Within r2SCAN+rVV10, orthorhombic ordered Hg0.5Cd0.5S (No. 62) is found to have a hole mass along the b-axis of 0.29 m_e, a hole effective mass along [001] of 1.4 m_e and a m*_h,a of 4.9 m_e.
Within DFT-r2SCAN, monoclinic Bi2Si2O7 (No. 12) is found to have a hole mass along the b-axis of 0.73 m_e, an effective hole mass along a direction tilted 15° from the normal to the b–c plane of 0.97 m_e and a hole effective mass at 15 degrees from the crystallographic c direction of 2.2 m_e.
Within DFT-r2SCAN, rhombohedral NaSn2P3O12 (No. 167) is found to have a valence-band hole effective mass within the ab plane of 1.5 m_e and a hole effective mass along [001] of 6.7 m_e.
Within r2SCAN+rVV10, C5H4ClNO2 (P21/c) is found to have a m*_h,a of 1.4 m_e.
Within DFT-r2SCAN, monoclinic ScRbSiO4 (No. 11) is found to have a hole mass along the b-axis of 1.2 m_e and a hole effective mass at 8° from the a axis of 36 m_e.
trigonal GaNaSiF6 (No. 149) was studied in DFT-r2SCAN, where its valence-band hole effective mass within the ab plane equals 2.1 m_e and its hole effective mass along [001] equals 1.5 m_e.
monoclinic AuBiBaSe3 (No. 11) was studied in r2SCAN+rVV10, where its hole mass along the b-axis equals 0.41 m_e and its m*_h,a equals 4.9 m_e.
monoclinic NpCeLi2Se4 (No. 10) was studied in DFT-r2SCAN, where its hole mass along the b-axis equals 22 m_e.
Within r2SCAN+rVV10, monoclinic PaLaSr2As4 (No. 10) is found to have a hole mass m_h at 15 degrees from [101] of 0.25 m_e, a hole mass along the b-axis of 0.72 m_e and a hole mass m_h at 15 degrees from [10−1] of 1.4 m_e.
rhombohedral ScY3S6 (No. 148) was studied in DFT-r2SCAN, where its valence-band hole effective mass within the ab plane equals 1.1 m_e and its hole effective mass along [001] equals 1.4 m_e.
Within r2SCAN+rVV10, monoclinic InRbCsCl3 (No. 12) is found to have a hole mass along the b-axis of 1.6 m_e and a hole effective mass along [001] of 1.8 m_e.
Within DFT-r2SCAN, rhombohedral RbInC2O6 (No. 148) is found to have a valence-band hole effective mass within the ab plane of 4.3 m_e and a hole effective mass along [001] of 45 m_e.